First-principles data

compound, space group, case, theory, remark, result
Li3AlGa2S3Se3, #8, -, HSE06, -, "calculated direct gap E_g,dir 1.960 eV"
GeSiO4, #4, -, PBEsol, doubtful, "calculated direct gap E_g,dir 4.439 eV"
La2MoN2O2, P-6m2, at 2.5 GPa, PBE+U, -, D(E) averaged from about 0.2 eV below to about 0.2 eV above E_F 0.229 states/eV per atom; highest spin magnetic moment among all atomic sites 0.582 μ_B
K2ClBr, P4mm, -, AM05, doubtful: it includes the strain energy of another functional's geometry, E_form -1.76 eV/atom
orthorhombic BaTiO3, -, (001) plane strained biaxially by -2.4%, PET-MAD-S 1.6+D3(BJ) (machine-learned potential), -, energy difference ΔE with respect to the unstrained lattice 16.88 meV per atom; average in-plane stress (σ_xx + σ_yy)/2 (tensile > 0) -9.222 GPa
Si3GeSn2, #44, (001) plane strained biaxially by +1%, MACE-MPA-0 (machine-learned potential), -, energy difference ΔE with respect to the unstrained lattice 1.054 meV per atom; average in-plane stress (σ_xx + σ_yy)/2 (tensile > 0) 0.658 GPa
Si2GeN4, #11, -1% uniaxial strain parallel to [010], GFN1-xTB (tight binding), without LO-TO splitting, maximum zone-center phonon frequency (no LO-TO splitting) 861 cm⁻¹
AlBN2, P3m1, -, GW (G₀W₀@PBE), -, calculated E_g 5.60 eV
B2 ZrRu, -, (001) plane strained biaxially by +1.2%, LDA, -, D(E) averaged from about 0.2 eV below to about 0.2 eV above E_F 0.325 states/eV per atom; average band velocity magnitude at E_F 6.799 10⁵ m/s; energy difference ΔE with respect to the unstrained lattice 5.724 meV per atom; average in-plane stress (σ_xx + σ_yy)/2 (tensile > 0) 4.730 GPa
cubic Hf3N4, #220, -, PBEsol, without LO-TO splitting, maximum zone-center phonon frequency (no LO-TO splitting) 686 cm⁻¹
InAlAsBi, #156, -, optB88-vdW, -, atomic volume 31.7 Å3/atom
TaMoCo6, #123, -, TPSS, -, D(E) averaged from about 0.2 eV below to about 0.2 eV above E_F 0.684 states/eV per atom; near-E_F spin polarization 3.77 %; highest spin magnetic moment among all atomic sites 0.460 μ_B